First-principles data

r²SCAN predicts that an O atom (bonded to 2 In, 1 Ga and 1 Zn; 2.64 Å from the defect) at an O vacancy (charge +2; the missing O was bonded to 1 In and 2 Ga; nearest metals In at 2.3 Å, Ga at 2.3 Å, Ga at 2.4 Å, In at 2.9 Å and In at 3.4 Å) in amorphous mixed oxide of indium, gallium and zinc in the atomic proportions 3:2:1 (remark: such values missed their lab check; a learned potential made the glass; includes a lasting rearrangement of the glass) has an oxygen-17 quadrupolar coupling C_Q of -3.24 MHz and an electric field gradient asymmetry parameter of 0.62.

LAK on r2SCAN geometries predicts that an O atom (bonded to 2 Ga and 2 Zn at 1.83 to 2.14 Å) in amorphous mixed oxide of indium, gallium and zinc in the atomic proportions 1:4:1 (defect-free, quenched sample 5) (remark: such values missed their lab check; a learned potential made the glass) has an oxygen-17 quadrupolar coupling C_Q of -2.60 MHz.

r2SCAN with semicore states predicts that an O atom (bonded to 2 In and 2 Zn at 1.92 to 2.31 Å) in amorphous In-Ga-Zn oxide (In:Ga:Zn = 5:1:6) (defect-free, quenched sample 7) (remark: such values missed their lab check; a learned potential made the glass) has an oxygen-17 quadrupolar coupling C_Q of 2.70 MHz.

HSE06 on r2SCAN geometries predicts that an O atom (bonded to 3 Ga; 2.62 Å from the defect) at an O vacancy holding one H (charge -1; as H on metal; the missing O was bonded to 3 Ga; nearest metals Ga at 1.4 Å, Ga at 1.5 Å, Ga at 2.6 Å, Ga at 2.8 Å and Ga at 3.4 Å) in Ga2O3 in the amorphous phase (remark: such values missed their lab check; a learned potential made the glass; the structure isn't a minimum in HSE06; metals trap two of the electrons) has an oxygen-17 quadrupolar coupling C_Q of 4.93 MHz.

r²SCAN gives an O atom (bonded to 3 Ga; 2.94 Å from the defect) at interstitial H (charge -1; as a hydroxyl; nearest metals Ga at 2.4 Å, Ga at 2.5 Å, Ga at 2.5 Å, Ga at 2.7 Å and Ga at 2.8 Å) in amorphous In-Ga-O with In:Ga = 1:5 (remark: such values missed their lab check; a learned potential made the glass; metals trap two of the electrons, and in HSE06 such forms are almost never as stable as charge +1) an oxygen-17 quadrupolar coupling C_Q of 5.23 MHz and an electric field gradient asymmetry parameter of 0.18.

r²SCAN gives an O atom (bonded to 2 In and 1 Zn; 2.99 Å from the defect) at an O vacancy with one H 4.0 Å away (charge -1; as H on metal; the missing O was bonded to 4 In; the metals nearest to the vacant site are In at 1.7 Å, In at 1.9 Å, In at 2.0 Å, Zn at 3.7 Å and Ga at 3.8 Å) in amorphous mixed oxide of indium, gallium and zinc in the atomic proportions 4:1:1 (remark: such values missed their lab check; a learned potential made the glass; metals trap two of the electrons, and in HSE06 such forms are almost never as stable as charge +1) an oxygen-17 quadrupolar coupling C_Q of 5.61 MHz and an electric field gradient asymmetry parameter of 0.30.

HSE06 on r2SCAN geometries predicts that an O atom (bonded to 2 In and 1 Ga; to 2 In and 2 Ga without the defect; 2.91 Å from the defect) at an O vacancy holding two H (charge +2; as one H on metal and a hydroxyl; the missing O was bonded to 2 In and 2 Ga; nearest metals Ga at 2.0 Å, In at 2.3 Å, Ga at 2.3 Å, In at 3.0 Å and In at 3.3 Å) in amorphous In-Ga-O with In:Ga = 1:1 (remark: such values missed their lab check; a learned potential made the glass) has an oxygen-17 quadrupolar coupling C_Q of 2.91 MHz.

LAK on r2SCAN geometries predicts that an O atom (bonded to 2 Ga and 1 Zn; 3.08 Å from the defect) at an O vacancy holding two H (charge +2; as one H on metal and a hydroxyl; the missing O was bonded to 2 Ga and 2 Zn; nearest metals Zn at 1.5 Å, Ga at 1.9 Å, Zn at 2.2 Å, Ga at 2.3 Å and Ga at 3.3 Å) in amorphous mixed oxide of indium, gallium and zinc in the atomic proportions 1:3:2 (remark: such values missed their lab check; a learned potential made the glass) has an oxygen-17 quadrupolar coupling C_Q of 4.71 MHz.

r2SCAN with semicore states predicts that an O atom (bonded to 1 In and 3 Zn at 1.99 to 2.12 Å) in amorphous In-Zn oxide (In:Zn = 1:5) (defect-free, quenched sample 6) (remark: such values missed their lab check; a learned potential made the glass) has an oxygen-17 quadrupolar coupling C_Q of -3.02 MHz.

r²SCAN predicts that an O atom (neighbours In at 2.09 Å (which has 6 O), In at 2.19 Å (6 O), In at 2.25 Å (5 O); 2.56 Å from the defect) at interstitial H (charge -1; as H on metal; nearest metals In at 1.8 Å, In at 1.9 Å, Zn at 2.6 Å, In at 3.2 Å and Zn at 3.5 Å) in amorphous In-Zn oxide (In:Zn = 2:1) (remark: such values missed their lab check; a learned potential made the glass; usually not the lowest form at this charge) has an oxygen-17 quadrupolar coupling C_Q of 3.80 MHz and an electric field gradient asymmetry parameter of 0.36.

HSE06 on r2SCAN geometries gives an O atom (bonded to 2 In, 1 Ga and 1 Zn; 2.52 Å from the defect) at interstitial H (charge -1; as H on metal; nearest metals In at 1.9 Å, In at 2.2 Å, Ga at 2.9 Å, Zn at 2.9 Å and In at 3.1 Å) in amorphous mixed oxide of indium, gallium and zinc in the atomic proportions 10:1:1 (remark: such values missed their lab check; a learned potential made the glass; usually not the lowest form at this charge) an oxygen-17 quadrupolar coupling C_Q of 2.90 MHz.

r2SCAN with semicore states gives an O atom (bonded to 3 Zn at 1.83 to 1.89 Å) in amorphous Ga-Zn-O with Ga:Zn = 2:1 (defect-free, quenched sample 6) (remark: such values missed their lab check; a learned potential made the glass) an oxygen-17 quadrupolar coupling C_Q of 3.97 MHz.

HSE06 on r2SCAN geometries gives an O atom (bonded to 2 Ga and 1 Zn; 3.03 Å from the defect) at an O vacancy holding one H (charge +1; as H on metal; the missing O was bonded to 1 In, 1 Ga and 1 Zn; nearest metals Zn at 2.0 Å, Ga at 2.0 Å, In at 2.9 Å, Ga at 3.1 Å and Ga at 3.2 Å) in amorphous mixed oxide of indium, gallium and zinc in the atomic proportions 1:2:1 (remark: such values missed their lab check; a learned potential made the glass) an oxygen-17 quadrupolar coupling C_Q of 4.94 MHz.

r²SCAN predicts that an O atom (bonded to 4 In; 3.11 Å from the defect) at an O vacancy holding one H (charge -1; as H on metal; the missing O was bonded to 3 In; nearest metals In at 1.8 Å, In at 2.1 Å, In at 2.4 Å, In at 3.4 Å and In at 3.6 Å) in amorphous In-Zn-O with In:Zn = 5:1 (remark: such values missed their lab check; a learned potential made the glass; it may ionize in a larger cell; metals trap two of the electrons, and in HSE06 such forms are almost never as stable as charge +1) has an oxygen-17 quadrupolar coupling C_Q of -1.81 MHz and an electric field gradient asymmetry parameter of 0.47.

LAK on r2SCAN geometries gives an O atom (bonded to 3 Ga at 1.85 to 1.94 Å) in amorphous Ga-Zn oxide (Ga:Zn = 5:1) (defect-free, quenched sample 4) (remark: such values missed their lab check; a learned potential made the glass) an oxygen-17 quadrupolar coupling C_Q of 6.31 MHz.

LAK on r2SCAN geometries predicts that an O atom (neighbours Ga at 1.78 Å (which has 4 O), Ga at 1.79 Å (4 O); 2.94 Å from the defect) at interstitial H (charge -1; as H on metal; nearest metals Ga at 1.5 Å, Ga at 2.7 Å, Ga at 2.8 Å, Ga at 3.2 Å and Zn at 3.3 Å) in low-density non-crystalline InGaZnO4 (mass density 5.53 g/cm³) (remark: such values missed their lab check; a learned potential made the glass; usually not the lowest form at this charge; includes a lasting rearrangement of the glass) has an oxygen-17 quadrupolar coupling C_Q of -5.91 MHz and an electric field gradient asymmetry parameter of 0.40.